{"compound": "Zn on Hf's site near the interface of amorphous HfO2 on amorphous In3GaZn2O8", "system": "5.4 Å into the amorphous HfO2 from interface 1, at a site bonded to 6 O", "method": "hybrid DFT (HSE06)", "remark": "one site in one model; a metastable level; involves a charge at which the stack's own anions bond to each other; this method missed its lab check; includes rebonding", "mass-weighted displacement ΔQ between charge states 0 and -1 [amu^½ Å]": 15.6}
{"compound": "Q³ α-cristobalite SiO2(101) surface (4.9 SiOH nm⁻²)", "system": "band of the O-H stretch of hydrogen-bonded OH bonded to Si (one mode per cell) at the reacting site after the step O-Hf(C5H5)(NMe2)(OH)* + H2O → O-Hf(C5H5)(OH)2* + HNMe2 (earlier: HfCp(NMe2)3 binds at O-H and loses NMe2 as HNMe2, then H2O replaces the grafted group's NMe2 with OH, releasing HNMe2), 1.6 nm² cell", "method": "r²SCAN+rVV10", "remark": "the product may have lower forms", "average length of the stretching bonds [Å]": 0.983, "longitudinal Cartesian force constant between the bonded atoms [eV/Å²]": 40.0, "H···O H-bond distance [Å]": 1.83}
{"compound": "shorted FeCAP made of (001)-oriented Pca21 ZrO2 and (111)-oriented, titanium-terminated TiN electrodes", "system": "8 cation planes thick, rock-salt TiN strained to fit the film, abrupt single-domain model, polarization counted from cubic fluorite, with 1/2 O removed for each outermost cation at its top interface, polarized away from the top interface", "method": "LDA on r²SCAN+rVV10 geometries", "remark": "the same calculation in HSE06 missed its lab check", "n-type Schottky barrier with polarisation pointing away from the interface [eV]": 0.66, "φBn at the interface where P points from the film into the electrode [eV]": 0.53, "Φp (P pointing away from the interface) [eV]": 3.18, "hole injection barrier at the electrode to which the polarization points [eV]": 3.31}
{"compound": "Ir_Al in CoAl(110) (Al/Co-terminated, site depth 4.1 Å)", "method": "r²SCAN+rVV10 on rescaled rev-vdW-DF2 geometries", "remark": "the same calculation in rev-vdW-DF2 missed its lab check on pure metals; the slab may have a lower magnetic state", "formation energy of substitutional Ir on the Al site (referenced to the elemental solids) [eV]": 2.69}
{"compound": "Cl atom on the mixed Al/Rh-terminated RhAl(110) surface bearing 7.9 CH/nm²", "system": "1.01 nm² cell", "method": "r²SCAN+rVV10//rev-vdW-DF2", "remark": "the same calculation in rev-vdW-DF2 missed its lab check on clean surfaces; the surface itself rearranges; the search may have missed a lower arrangement of the layer", "adsorption energy, with more negative values meaning stronger binding [eV]": -3.65, "E_ads − E_ads(clean surface), positive if weaker [eV]": 0.04}
{"compound": "amorphous In-Ga-O with In:Ga = 2:1", "system": "O atom (bonded to 4 In; 3.06 Å from the defect) at interstitial H (charge -1; as a hydroxyl; nearest metals In at 2.6 Å, In at 2.6 Å, In at 2.8 Å, In at 2.9 Å and In at 3.3 Å)", "method": "DFT (r2SCAN)", "remark": "such values missed their lab check; a learned potential made the glass; metals trap two of the electrons, and in HSE06 such forms are almost never as stable as charge +1; the sign means little, as η is near 1", "¹⁷O quadrupolar coupling constant C_Q [MHz]": 2.72, "quadrupolar asymmetry parameter ηQ": 0.93}
{"compound": "V_S near the interface of amorphous HfO2 deposited on monolayer MoS2", "system": "1.5 Å into the monolayer MoS2 from interface 1, at a site bonded to 3 Mo", "method": "TASK", "remark": "one site in one model; one charge is only metastable; a nearby site is lower; a lower state of another sort isn't counted; a broken-symmetry spin state; the same calculation in HSE06 missed its lab check", "-1/-2 transition energy above the valence-band top of single-layer MoS2 [eV]": 2.01}
{"compound": "SiH3Cl adsorbed on CsCl-type RuSi(110), Ru/Si termination, Si precoverage 14.4 nm⁻²", "system": "0.97 nm² cell", "method": "rev-vdW-DF2", "remark": "this method missed its lab check on clean surfaces; an adsorbed state may be short-lived; it may split as it lands; it binds differently on the clean surface", "E_ads − E_ads(clean surface), positive if weaker [eV]": 1.37}
{"compound": "zinc-blende GaAs", "space_group": "F-43m", "system": "N on As's site next to S on As's site, charge +1, Cs symmetry, local vibrational mode: the highest of 3", "method": "DFT (r2SCAN)", "remark": "the cell may be too small", "harmonic vibrational frequency [cm-1]": 474, "harmonic frequency calculated in the 64-atom host supercell with one k-point [cm-1]": 469, "harmonic LVM frequency (defect nitrogen as ¹⁵N instead of ¹⁴N) [cm-1]": 459}
{"compound": "THF⁺ + ScCl3 + 2 e⁻ channel of gas-phase electron-impact ionization of ScCl3(thf)", "system": "thf: tetrahydrofuran", "method": "r²SCAN-D4//ωB97X-D3(BJ)", "remark": "not checked against measurements", "thermodynamic threshold (T = 0 K) [eV]": 10.56}
{"compound": "baddeleyite-type HfO2", "system": "Ba_{Hf}–W_{Hf}, charge -1, spin 1/2, about C1 symmetry, nucleus: Hf with 7 O at 2.04 to 2.30 Å, 3.4 Å from the atom with the most spin", "method": "DD-PBE0 on HSE06 geometries", "remark": "hardly checked against measurements for such a metal; the isotropic part lacks core polarization", "isotropic hyperfine coupling constant of ¹⁷⁷Hf [MHz]": 26.2, "¹⁷⁷Hf dipolar HFC A_dip (A∥ = A_iso + 2A_dip) [MHz]": 1.08}
{"compound": "α-phase Ga2O3 (space group R-3c) with 6.25% of the Ga atoms replaced by In (2.6×10²¹ cm⁻³)", "system": "periodic array of neutral dopants, at the undoped r2SCAN lattice, no spin-orbit coupling", "method": "DFT (r2SCAN)", "remark": "not checked against measurements", "host-core-aligned shift of the valence band maximum (VBM) with doping [eV]": -0.009, "spectral weight PKm(k) of the valence band edge state [%]": 97, "fraction of the valence band edge state on indium [%]": 2.2, "ΔE_CBM (doped minus undoped, host cores aligned) [eV]": 0.013, "band-unfolding weight of the CBM state [%]": 99, "fraction of the conduction band edge state on indium [%]": 5.8}
{"compound": "H-terminated Si0.5Ge0.5(100)-(2×1) with one H per dimer atom", "system": "etch step Cl2(g) → Cl (on a further Ge) + Cl (on a further Si), with the surface's Si-Ge parted (the first reaction of Cl2 near the Ge-Si back bond of (*Ge)(*Si)(*SiH)GeH), at a site with one Ge that starts bonded to H at 1.54, Si at 2.40, Si at 2.46 and Ge at 2.44 Å, 1.22 nm² cell", "method": "RPBE//r²SCAN+rVV10", "remark": "not checked against measurements; one random arrangement of the alloy", "reactant adsorption energy (negative if bound) [eV]": 0.08, "reaction energy from separated reactants to product [eV]": -2.30}
{"compound": "free-standing wurtzite (P6_3mc) AlN(10-10) slab with 6 cation layers", "system": "3×2 cell, bare, doped with 1 La for Al per 92 Å² cell, dopants in the outermost cation layer", "method": "LDA on r²SCAN+rVV10 geometries", "remark": "the same calculation in r2SCAN+rVV10 missed its lab check", "energy change on moving La from the middle of the film to the given site (negative if favorable) [eV per La]": -3.816}
{"compound": "aqueous conversion of [Al(C8H4O4)(H2O)4]⁺ (octahedral, singlet, ligand bound by 2 carboxyl O) to [Al(C8H5O4)(OH)(H2O)4]⁺ (octahedral, singlet, ligand bound by 1 carboxyl O, protonated at carboxyl O)", "system": "balanced by liquid water; ligand, in any protonation state: phthalate", "method": "PBE0-D3(BJ)/SMD//B3LYP-D4 with no outer waters", "remark": "not checked against measurements", "standard-state Gibbs free energy change (25 °C) [kJ mol⁻¹]": 12.8}
{"compound": "the gas-phase silylation Ru(Me-amd)2(CO)2 + SiH2Cl2 → Ru(Me-amd)(SiHCl2)(CO)2 + HMe-amd", "system": "HMe-amd: N,N'-dimethylacetamidine, Me-amd: N,N'-dimethylacetamidinate", "method": "ωB97X-V", "Ru–Si internuclear separation for the new bond in the first-listed product [Å]": 2.27, "Mayer bond order (MBO) of the newly formed Ru–Si bond in the first product": 1.10, "Ru Hirshfeld charge (first product) [e]": 0.31}
{"compound": "amorphous oxide with a metal composition of In:Ga:Zn = 4:1:1", "system": "In atom (neighbours O at 2.12, 2.13, 2.14, 2.18 and 2.22 Å; nearest metal Ga at 3.15 Å; 2.54 Å from the defect) at interstitial H (charge +1; as a hydroxyl; nearest metals In at 2.5 Å, Zn at 2.5 Å, In at 2.6 Å, In at 2.8 Å and In at 3.0 Å)", "method": "HSE06 on r²SCAN geometries", "remark": "such values missed their lab check, which had only other elements; a learned potential made the glass", "quadrupole coupling constant C_Q of ¹¹⁵In [MHz]": 253, "quadrupolar asymmetry parameter ηQ": 0.36}
{"compound": "the gas-phase dissociative ionization e⁻ + WCl5(NEt2) → WCl5 + NEt2⁺ (rearranged) + 2 e⁻", "method": "r²SCAN-D4//ωB97X-D3(BJ)", "remark": "not checked against measurements", "thermodynamic threshold (T = 0 K) [eV]": 7.45}
{"compound": "monoclinic ZrO2", "space_group": "P21/c", "system": "Au on Zr's site, charge 0, spin 1/2, about C1 symmetry, nucleus: O with 3 Zr at 2.08 to 2.18 Å, 2.71 Å from the atom with the most spin", "method": "DD-PBE0 on HSE06 geometries", "remark": "this charge is never the stable one", "¹⁷O Fermi contact term [MHz]": -2.86, "¹⁷O anisotropic HFCC A_aniso (A∥ = A_iso + 2A_aniso) [MHz]": -3.96, "¹⁷O nuclear quadrupole coupling e²Qq/h [MHz]": 1.01, "Voronoi atomic spin population ρ [electrons]": 0.021}
{"compound": "a-Ga2O3", "system": "Ga atom (with a share of the trapped electrons; neighbours O at 1.85, 1.87 and 1.90 Å; nearest metal Ga at 2.44 Å; 3.36 Å from the defect) at interstitial H (charge -1; as a hydroxyl; nearest metals Ga at 2.4 Å, Ga at 2.6 Å, Ga at 3.0 Å, Ga at 3.4 Å and Ga at 3.4 Å)", "method": "LAK ΔSCF on r²SCAN geometries", "remark": "not checked against measurements; a learned potential made the glass; metals trap two of the electrons; includes a lasting rearrangement of the glass; without the cell's charged background, about 0.2 eV higher per unit of positive charge", "ΔEB(Ga 2p) with respect to the pristine-film Ga average [eV]": -1.24}
{"compound": "gas-phase protolysis Ir(CH2CHCHCH2)Cp + HCOOH → Ir(CH2CHCHCH2)(HCOO) + CpH", "method": "ωB97M-V//ωB97X-D3(BJ)", "remark": "this method missed its lab check on activation energies", "ΔH‡(298 K) relative to separated reactants on the singlet surface [kJ mol⁻¹]": 142.2}
{"compound": "hydroxylated hexagonal-phase La2O3 (0001) (OH coverage = 10.0 nm⁻²)", "system": "reaction O-H* + Si2Cl6 → O-Si(SiCl3)Cl2* + HCl (first ligand exchange; SiCl3 = trichlorosilyl), 1.20 nm² cell", "method": "rev-vdW-DF2//r²SCAN+rVV10", "remark": "r2SCAN+rVV10 missed its lab check on barriers; a higher saddle may lie on the way; a lower path may exist; the path ends above the lowest product, and the step's own rise may be far lower; the products lie above the transition state; the saddle covers only part of the step; the saddle may be that of another motion", "overall kinetic barrier for reaction and desorption (largest cumulative climb between any state and a later one) [eV]": 1.63}
{"compound": "Sc-Al compound ScAl", "space_group": "Pm-3m", "system": "unsupported nanowire of diameter 1.52 nm with its axis along [100], made, 32 atoms per repeat, as Al16Sc16", "method": "RPBE on rescaled r²SCAN geometries", "remark": "this method missed its lab check on elements' work functions", "WF [eV]": 3.45}
{"compound": "C2H5(ads) on Mo(110) with an initial acetylacetonate coverage of 2.3 per nm²", "system": "1.75 nm² cell, acac: acetylacetonate", "method": "r²SCAN+rVV10//rev-vdW-DF2", "remark": "the same calculation in rev-vdW-DF2 missed its lab check on clean surfaces; the layer has a lower arrangement that the search missed; the clean surface's cell may differ in width", "E_ads − E_ads(clean surface), positive if weaker [eV]": 0.17}
{"compound": "amorphous In-Zn-O with In:Zn = 2:1", "system": "Zn atom (bonded to 4 O; to 5 O without the defect; 2.41 Å from the defect) at an O vacancy (charge +2; the missing O was bonded to 3 In and 1 Zn; nearest metals In at 2.0 Å, Zn at 2.4 Å, In at 2.5 Å, In at 2.6 Å and Zn at 3.2 Å)", "method": "DFT (r2SCAN)", "remark": "not checked against measurements; a learned potential made the glass; without the cell's charged background, about 0.2 eV higher per unit of positive charge; with the core hole its sign may differ", "initial-state chemical shift of the Zn 1s binding energy from its mean in the defect-free film [eV]": 0.23, "Zn 1s binding energy shift in the initial-state approximation, relative to the same atom without the defect [eV]": 0.14}
{"compound": "amorphous In-Zn oxide (In:Zn = 1:2)", "system": "Zn atom (bonded to 4 O; 3.94 Å from the defect) at an O vacancy with one H 2.4 Å away (charge -1; as H on metal; the missing O was bonded to 2 In and 2 Zn; the metals nearest to the vacant site are In at 1.8 Å, Zn at 2.2 Å, In at 2.4 Å, Zn at 2.4 Å and Zn at 3.5 Å)", "method": "DFT (r2SCAN)", "remark": "not checked against measurements; a learned potential made the glass; it may ionize in a larger cell; metals trap two of the electrons, and in HSE06 such forms are almost never as stable as charge +1; without the cell's charged background, about 0.2 eV higher per unit of positive charge; with the core hole its sign may differ", "initial-state chemical shift of the Zn 1s binding energy from its mean in the defect-free film [eV]": -0.23, "Zn 1s binding energy shift in the initial-state approximation, relative to the same atom without the defect [eV]": 0.07}
{"compound": "cleavage of the Ge-Ge linkage in the Ge cluster model Ge(OH)3-GeH3 by aqueous HF together with H3O⁺", "system": "3 further explicit waters, etchant at 1 mol/L, its parts already together, an alternative to the lowest path found, associative path", "method": "ωB97M-V/C-PCM//B3LYP-D4", "remark": "this method missed its lab check; ωB97M-V's barriers for Ge and SiGe are far above those from measured etch rates", "ΔG‡(25 °C, largest rise from reactants or any earlier minimum) [kJ mol⁻¹]": 206.3}
{"compound": "Ni-Al compound Ni2Al3", "space_group": "P-3m1", "system": "unsupported nanowire of diameter 0.84 nm with its axis along [0001], made, 20 atoms per repeat, as Al12Ni8", "method": "RPBE on rescaled r²SCAN geometries", "g(EF), electronic density of states per atom at the Fermi level [states/(eV atom)]": 0.798}
{"compound": "γ-InSe in space group R3m with Si on 6.25% of its In sites, N(Si) = 1.1×10²¹ cm⁻³", "system": "bulk layered crystal, periodic array of neutral dopants, site beside 3 Se and 1 In (in its layer's upper half, along z), at the undoped r2SCAN+rVV10 lattice, site symmetry 3m, no spin-orbit coupling", "method": "LAK on r²SCAN+rVV10 geometries", "remark": "not checked against measurements; another form is close in energy, and other methods may prefer it; its carriers are neither clearly free nor bound", "host-core-aligned shift of the valence band maximum (VBM) with doping [eV]": -0.086, "spectral weight PKm(k) of the valence band edge state [%]": 96, "fraction of the valence band edge state on silicon [%]": 0.9}
{"compound": "bare tungsten (110) substrate", "system": "band of the C-C stretch of CH bonded to two C and W (mixed with the bend of CH bonded to two C and W; the higher in wavenumber of 2 such; 2 modes per cell) at the reacting site after the step RuCp2 → Ru(C5H5)* + C5H5*, 1.1 nm² cell", "method": "rev-vdW-DF2", "remark": "the product may have lower forms", "average length of the stretching bonds [Å]": 1.479}
{"compound": "OH-terminated anatase TiO2(001) (4.7 terminal OH nm⁻²)", "system": "surface O atom (bonded to H and 2 Ti; 0.8 Å below the adsorbate-free surface's top heavy atom) beside intact adsorbed EtCOOH, coverage 0.78 per nm²", "method": "r²SCAN ΔSCF on r²SCAN+rVV10 geometries", "remark": "the real surface's full reconstruction is left out", "EB(O 1s) (adsorbate-free surface E_vac = 0, calibrated to one experimental line) [eV]": 536.89, "O 1s binding energy shift relative to the substrate peak [eV]": 1.24, "initial-state part of BE(O 1s) − BE(substrate O 1s) [eV]": -0.02, "core-hole screening contribution to the O 1s BE shift relative to the substrate signal [eV]": 1.26}
{"compound": "bare Ir(111)", "system": "band of the C-C stretch of CH3 bonded to C (mixed with the bend of CH bonded to two C and Ru; one mode per cell) at the reacting site after the step Ru(EtCp)2 → C14H17Ru* + H* (Ru(EtCp)2 dissociates at a C-H bond of an ethyl's CH3), 1.0 nm² cell", "method": "rev-vdW-DF2", "remark": "the product may have lower forms", "average length of the stretching bonds [Å]": 1.535}